Calculated properties

| Compound | Space group | Theory | Reflectance (λ = 450 nm) [%] | Reflectance (λ = 550 nm) [%] | Reflectance (λ = 633 nm) [%] | Reflectance (λ = 650 nm) [%] |
|---|---|---|---|---|---|---|
| Ca1 Hg3 | #194 | r²SCAN | 69 | 68 | 62 | 60 |
| Ni4 P4 V1 Zr4 | #87 | r²SCAN | 45 | 43 | 47 | 49 |
| Y4NiZn3 | P4/mmm | r²SCAN | 45 | 44 | 47 | 48 |
| LaPt2Ga2 | P4/nmm | r²SCAN | 46 | 49 | 59 | 60 |
| Hf1 N4 Sr1 Zr2 | #160 | r²SCAN | 14 | 31 | 73 | 74 |
| Y3Pd12Sb | P4/mmm | r²SCAN | 54 | 52 | 47 | 48 |
| Ca1 La1 Pt2 Zn4 | #38 | r²SCAN | 52 | 53 | 59 | 59 |
| Al3 Mg2 Ni1 | #194 | r²SCAN | 64 | 69 | 68 | 68 |
| Pd14 Sn1 Y1 | #123 | r²SCAN | 56 | 58 | 63 | 64 |
| La2Pd3ZnAl4 | P-4m2 | r²SCAN | 52 | 57 | 61 | 63 |
| PdPtSn | P63/mmc | r²SCAN | 46 | 48 | 55 | 56 |
| Cu2 Hg1 S2 Sn1 Te2 | #42 | r2SCAN+rVV10 | 30 | 31 | 31 | 30 |